DFT results

formula; symmetry; system; theory; remark; ²⁷Al isotropic hyperfine coupling constant [MHz]; ²⁷Al anisotropic hyperfine constant b (A∥ = a + 2b) [MHz]
alpha-Al2O3; R-3c; V_Al–F_O pair, charge 0, spin 1, about C1 symmetry, nucleus: Al with 6 O at 1.85 to 1.99 Å, 1.86 Å from the atom with the most spin; r²SCAN on HSE06 geometries; the isotropic part lacks core polarization; -9.69; 0.57